intermetallic SrMgSn [Pnma]; r2SCAN; Sn a-axis RMS displacement at 298 K: 0.099 Å; r.m.s. amplitude of vibration of tin parallel to the b axis at 298 K: 0.089 Å; √⟨u_c²⟩ of Sn at 298 K: 0.102 Å
calcium hafnium oxide Ca2HfO4 [Pbca], calculated at 600 K; r2SCAN; cubic anharmonicity of the forces at classical thermal amplitudes as a percentage of the harmonic term: 21; % of heat-carrying phonon scattering from 4ph processes: 11; percentage of lattice thermal conductivity from wave-like tunnelling: 26
BaSrGa4O8 [Imm2], electrons; HSE06 + SOC; maximum power factor divided by relaxation time at 300 K: 2.5 ×10¹⁰ W/(m K² s); maximum power factor divided by relaxation time at 600 K: 7.0 ×10¹⁰ W/(m K² s); maximum power factor divided by relaxation time at 900 K: 13 ×10¹⁰ W/(m K² s)
SeS [C2]; r2SCAN+rVV10 and r2SCAN (remark: signs depend on the cell's orientation); e34 coefficient: 0.12 C/m2; e36 coefficient: 0.10 C/m2
CsIOF4 [Pnma]; r2SCAN; effective LO phonon energy ħω_LO: 25 meV
barium silver titanium fluoride BaAg2TiF8 [P2/m], positive charge carriers (holes); HSE06 + SOC (remark: The holes are so heavy that they may hop rather than move in bands, which the calculation assumes); maximum power factor divided by relaxation time at 300 K: 8.3 ×10¹⁰ W/(m K² s); maximum power factor divided by relaxation time at 600 K: 5.9 ×10¹⁰ W/(m K² s); maximum power factor divided by relaxation time at 900 K: 4.4 ×10¹⁰ W/(m K² s)
NaSi2O4(OH)·H2O [Fdd2]; r2SCAN; maximum polar-mode LO frequency ω_LO: 3675 cm-1
scandium copper oxide Sc3CuO [Cmcm]; r2SCAN; frequency-pressure slope of the highest phonon mode: 6.3 cm-1/GPa; Grueneisen coefficient of the highest-lying vibrational mode: 1.76; minimum of −∂ln ω_i/∂ln V over modes with ω_i ≥ 50 cm-1: 0.83; bulk modulus: 106 GPa
YRuSi [Pnma]; r2SCAN; average vibrational frequency of the yttrium atoms: 148 cm-1; average vibrational frequency of the ruthenium atoms: 151 cm-1; average vibrational frequency of the silicon atoms: 289 cm-1
barium gallium telluride BaGa2Te4 [Cccm]; HSE06 + SOC; intrinsic Seebeck coefficient along the a axis at 600 K: -253 μV/K; intrinsic Seebeck coefficient along the a axis at 900 K: -193 μV/K; undoped b-axis Seebeck coefficient at 600 K: -475 μV/K; undoped b-axis Seebeck coefficient at 900 K: -327 μV/K; intrinsic S_cc(600 K): -528 μV/K; intrinsic S_cc(900 K): -372 μV/K
C15 Mo2Hf; r2SCAN; electron-phonon coupling parameter λ_ep: 0.28; relative contribution of the three lowest phonon branches to λ: 19 %; T_c: 0.00 K; T_c (anisotropic): 0.00 K; electronic heat capacity coefficient renormalised by electron-phonon coupling: 4.3 mJ/(K² mol of formula units); N_↑(E_F) + N_↓(E_F): 0.47 per eV per atom; vs lab value: Mo2Hf (hP24 (Ni2Mn type), P63/mmc): superconducting temperature = 0.05 K
TlBS3 [P21/c], electrons; r2SCAN + SOC; thermopower at 300 K for a doping level of 1e+18 cm⁻³: -519 μV/K; thermopower at 300 K for a doping level of 1e+19 cm⁻³: -324 μV/K; thermopower at 300 K for a doping level of 1e+20 cm⁻³: -150 μV/K; thermopower at 300 K for a doping level of 1e+21 cm⁻³: -50 μV/K
AgPS3 [C2/m]; r2SCAN; phonon frequency ω of the mode with the highest Raman intensity: 418 cm-1; area percentage of the strongest Raman peak: 44; scattering efficiency of the strongest Raman line: 3900 ×10⁻⁹ per cm per sr; total Raman scattering efficiency: 8900 ×10⁻⁹ per cm per sr; ⟨ε_∞⟩: 5.71
NiAu2(NH3)2(CN)4 [C2/c]; r2SCAN+rVV10; average vibrational frequency of the nickel atoms: 207 cm-1; average vibrational frequency of the gold atoms: 84 cm-1; average vibrational frequency of the carbon atoms: 699 cm-1; average vibrational frequency of the nitrogen atoms: 570 cm-1; average vibrational frequency of the hydrogen atoms: 1706 cm-1
yttrium copper selenide YCuSe2 [P3m1]; r2SCAN; effective LO phonon energy ħω_LO: 26 meV
ordered Cd0.5Zn0.5O [P-4m2]; r2SCAN; maximum phonon frequency: 522 cm-1; ⟨ω_ph⟩: 284 cm-1; Debye temperature θ_D from the average phonon frequency: 545 K; largest phonon band gap: 113 cm-1; E_ZPE: 52.9 meV/atom; mass-specific isochoric heat capacity at 298 K: 0.394 J/g·K
strontium zinc niobium oxide Sr3ZnNb2O9 [P-3m1], negative charge carriers (e⁻); r2SCAN + SOC; thermopower at 300 K for a doping level of 1e+18 cm⁻³: -491 μV/K; thermopower at 300 K for a doping level of 1e+19 cm⁻³: -297 μV/K; thermopower at 300 K for a doping level of 1e+20 cm⁻³: -139 μV/K; thermopower at 300 K for a doping level of 1e+21 cm⁻³: -92 μV/K
Li2Si2O5 [Pbcn], calculated at 300 K; r2SCAN; cubic anharmonicity of the forces at classical thermal amplitudes as a percentage of the harmonic term: 14; % of heat-carrying phonon scattering from 4ph processes: 13; percentage of lattice thermal conductivity from wave-like tunnelling: 8
barium manganese germanide BaMnGe [P4/nmm]; r2SCAN; vib. free energy (50 K): 22 meV/atom; vib. free energy (100 K): 16 meV/atom; vib. free energy (200 K): -9 meV/atom; vib. free energy (298 K): -46 meV/atom; vib. free energy (600 K): -202 meV/atom; vib. free energy (1000 K): -470 meV/atom
SnZnCu2Se3S [P1], negative charge carriers (e⁻); r2SCAN + SOC (remark: The undoped crystal's own electrons and holes change the coefficient by 10 μV/K or more up to 10¹⁸ per cm³ at 600 K and up to 10¹⁹ at 900 K, and the second set's often at heavier doping and lower temperature too. Those values hang on the gap, and on giving electrons and holes the same relaxation time. r2SCAN usually makes a gap too narrow. HSE06 gives these bands a gap of 0.86 eV); thermopower at 900 K for a doping level of 1e+18 cm⁻³: -94 μV/K; thermopower at 900 K for a doping level of 1e+19 cm⁻³: -139 μV/K; thermopower at 900 K for a doping level of 1e+20 cm⁻³: -147 μV/K
chalcopyrite CuBSe2; r2SCAN; dE_g/dT at 300 K: -0.20 meV/K; ΔE_g(ZPR): -65 meV; total bandgap shift (zero-point + thermal) at 300 K: -103 meV; change in band gap from 0 to 300 K: -38 meV; ⟨ε_∞⟩: 8.80
Li2AgSn2 [I41/amd]; r2SCAN; critical temperature T_c (Coulomb pseudopotential μ* = 0.10): 0.00 K; critical temperature T_c (Coulomb pseudopotential μ* = 0.16): 0.00 K
Ca[B(OH)4]2·2H2O [P2/c], positive charge carriers (holes); r2SCAN + SOC; thermopower at 600 K for a doping level of 1e+18 cm⁻³: 787 μV/K; thermopower at 600 K for a doping level of 1e+19 cm⁻³: 589 μV/K; thermopower at 600 K for a doping level of 1e+20 cm⁻³: 391 μV/K; thermopower at 600 K for a doping level of 1e+21 cm⁻³: 200 μV/K
CoB [Pnma], at 600 K; r2SCAN; κ_lat: 15 W/m-K; κ_lat without phonon-isotope scattering: 15 W/m-K; polycrystalline lattice thermal conductivity (100 nm grain size): 11 W/m-K; lattice thermal diffusivity: 3.0 mm²/s; isochoric heat capacity Cv: 4.98 MJ/(m³ K); heat-capacity-weighted anharmonic linewidth (% of frequency): 1.9